According to ωB97M-V/SMD//B3LYP-D4, the Zn(OH)(H2O)2-OSn(OH)3 + OH⁻ reaction in water (Zn-O cleavage, cluster model of In, Ga, Zn or Sn oxide, e.g. IGZO, ITO) (reactants plus 3 explicit H2O, etchant conc. 1 M, hydrolysis route) (remark: this method missed its lab check; the metal has fewer neighbors than in many solids, so may react far more easily than its film; the metal may hold too few waters; ωB97M-V's barriers on metals are below measured ones; forms with a further bridge, which can be much lower, were left out) has a gas-phase electronic energy term in the Gibbs free energy barrier ΔG‡ at 25 °C of 130.4 kJ mol⁻¹, a continuum solvation term of the activation Gibbs energy ΔG‡ at 25 °C of -84.2 kJ mol⁻¹, a zero-point correction to the Gibbs free energy barrier at 25 °C of -7.5 kJ mol⁻¹, a thermal contribution to the activation enthalpy (excluding zero-point energy) at 25 °C of 2.6 kJ mol⁻¹ and an entropic component of the activation free energy (−TΔS, 25 °C) of -5.9 kJ mol⁻¹.
According to ωB97M-V/SMD//B3LYP-D4, the Ge–O bond-breaking reaction in aqueous HF2⁻ etching of SiGe oxide, modeled by the Ge(OH)3-OSiH3 cluster (no added explicit water, 1 mol L⁻¹ etchant, associative reaction path) (remark: this method missed its lab check; with so few waters the barrier may be far off) has a gas-phase electronic energy term in the Gibbs free energy barrier ΔG‡ at 25 °C of 32.3 kJ mol⁻¹, a continuum solvation term of the activation Gibbs energy ΔG‡ at 25 °C of -0.7 kJ mol⁻¹, a zero-point correction to the Gibbs free energy barrier at 25 °C of -2.0 kJ mol⁻¹, a thermal contribution to the activation enthalpy (excluding zero-point energy) at 25 °C of -1.5 kJ mol⁻¹ and an entropic component of the activation free energy (−TΔS, 25 °C) of 1.7 kJ mol⁻¹.
According to ωB97M-V/SMD//B3LYP-D4, H3PO4 attack on an AlCl2(H2O)-PH2 cluster representing AlP with Al–P bond rupture in aqueous medium (3 extra explicit H2O, [etchant] = 1 M, incoming ligand coordinates to the metal first) (remark: this method missed its lab check; the vibrations don't confirm a saddle; the metal has fewer neighbors than in many solids, so may react far more easily than its film; the metal may hold too few waters; ωB97M-V's barriers on metals are below measured ones) has a gas-phase electronic energy term in the Gibbs free energy barrier ΔG‡ at 25 °C of 1.0 kJ mol⁻¹, a continuum solvation term of the activation Gibbs energy ΔG‡ at 25 °C of 39.7 kJ mol⁻¹, a zero-point correction to the Gibbs free energy barrier at 25 °C of 0.9 kJ mol⁻¹, a thermal contribution to the activation enthalpy (excluding zero-point energy) at 25 °C of -2.2 kJ mol⁻¹ and an entropic component of the activation free energy (−TΔS, 25 °C) of 4.5 kJ mol⁻¹.
At the ωB97M-V/SMD//B3LYP-D4 level, the aqueous cleavage of the In-As bond of In(OH)2(H2O)-AsH2 (a cluster model of InAs) by water (1 further explicit water, in pure water, hydrolysis) (remark: this method missed its lab check; the metal has fewer neighbors than in many solids, so may react far more easily than its film; the metal may hold too few waters; ωB97M-V's barriers on metals are below measured ones) shows a gas-phase electronic energy term in the Gibbs free energy barrier ΔG‡ at 25 °C of 62.6 kJ mol⁻¹, a continuum solvation term of the activation Gibbs energy ΔG‡ at 25 °C of 8.6 kJ mol⁻¹, a zero-point correction to the Gibbs free energy barrier at 25 °C of -6.1 kJ mol⁻¹, a thermal contribution to the activation enthalpy (excluding zero-point energy) at 25 °C of -4.3 kJ mol⁻¹ and an entropic component of the activation free energy (−TΔS, 25 °C) of 44.0 kJ mol⁻¹.